DFT results

LiI·H2O in Cmcm; DD-r2SCANH with spin-orbit coupling; calculated E_gap: 6.1 eV
Al4B6O15 in R3; r2SCAN meta-GGA; calculated E_gap: 6.6 eV
Pb3(BO3)2 in C2/m; HSE06 hybrid DFT; calculated E_gap: 3.7 eV
ZrIrSn in P-62m; r2SCAN meta-GGA; calculated E_gap: 0.0 eV
Zn2GaSe3Br in P1; HSE06 hybrid DFT; calculated E_gap: 2.8 eV
YSc(PO4)2 in I-4m2; DD-r2SCANH with spin-orbit coupling; calculated E_gap: 8.0 eV
ThCr2Si2-type SrPd2Sb2 in I4/mmm; r2SCAN+rVV10; calculated E_gap: 0.0 eV; vs observed: band gap = 0 eV (ThCr2Si2 type, a metal, no gap)
Cu3Al2Se4Br in I-4m2; HSE06+D3; calculated E_gap: 2.0 eV